Calculated properties

1. ZrCuGaAl in Pmmm, No. 47: r2SCAN electrons per atom (filled shells, Zr 4d) 3.4, band centre from the Fermi level (filled shells, Zr 4d) -2.18 eV, electrons per atom (filled shells, Cu 3d) 9.7, band centre from the Fermi level (filled shells, Cu 3d) -3.04 eV, electrons per atom (filled shells, Ga 4s) 1.1, band centre from the Fermi level (filled shells, Ga 4s) -6.71 eV
2. calcium bisulfide in P-3m1, No. 164: r²SCAN+rVV10 electrons per atom (filled shells, H 1s) 0.5, band centre from the valence band top (filled shells, H 1s) -4.47 eV, electrons per atom (filled shells, S 3p) 5.0, band centre from the valence band top (filled shells, S 3p) -1.76 eV
3. LaIrSn3 in I4mm, No. 107: r2SCAN electrons per atom (filled shells, Sn 5s) 1.4, band centre from the Fermi level (filled shells, Sn 5s) -7.72 eV, electrons per atom (filled shells, Sn 5p) 2.6, band centre from the Fermi level (filled shells, Sn 5p) -3.39 eV
4. cubic perovskite CsYbF3: r2SCAN electrons per atom (filled shells, F 2p) 5.6, band centre from the Fermi level (filled shells, F 2p) -8.35 eV